Computed values

antipolar orthorhombic (Pbca) ZrO2 doped with 6.25 cat.% Si, clamped to the polar phase's (001) plane at +2% biaxial strain, in its own lowest orientation, one quasi-random Zr30Si2O64 cell / LDA (remark: not checked against measurements) / energy difference ΔE w.r.t. the monoclinic (m) film 90.6 meV per formula unit